Simulation summary

Task: estimate the phonons at Γ and the response to a field (r2SCAN+rVV10) result for ordered CuIn0.5Ga0.5Te2 (No. 82).
Answer: static permittivity, as AMSET was given it 13.6 and polar phonon's effective energy 21 meV